Crystal, Space group, Theory, Result
PbCd14Te16, P-42m, r²SCAN+rVV10, mass per unit volume 5.85 g/cm3; E_hull (compound itself excluded from the hull) 38 meV atom⁻¹; E_coh 2.45 eV atom⁻¹
Zn6Ni23FeO30, Cm, r²SCAN+U, mass per unit volume 6.78 g/cm3; E_hull (compound itself excluded from the hull) 31 meV atom⁻¹
NaLiRh5CuAu4In20, Cm, r2SCAN, mass per unit volume 8.94 g/cm3; E_hull (compound itself excluded from the hull) 72 meV atom⁻¹; E_coh 3.29 eV atom⁻¹; D(E_F) 0.37 per eV per atom
Hf2Sb, I4/mmm, PBEsol, mass per unit volume 12.41 g/cm3; E_hull (compound itself excluded from the hull) 31 meV atom⁻¹; D(E_F) 0.65 per eV per atom
GeSi5N8, Pm, r2SCAN, mass per unit volume 3.60 g/cm3; E_hull (compound itself excluded from the hull) 12 meV atom⁻¹; E_coh 5.75 eV atom⁻¹
Yb2PaN3, C2/m, r2SCAN, mass per unit volume 11.72 g/cm3; E_hull (compound itself excluded from the hull) -96 meV atom⁻¹; E_coh 5.93 eV atom⁻¹
strontium tetrafluoroberyllate, I4_1/a, r2SCAN, mass per unit volume 3.90 g/cm3; E_hull (compound itself excluded from the hull) 17 meV atom⁻¹; E_coh 5.41 eV atom⁻¹
Li2CuAl, F-43m, r2SCAN, mass per unit volume 3.19 g/cm3; E_coh 2.83 eV atom⁻¹; D(E_F) 0.311 per eV per atom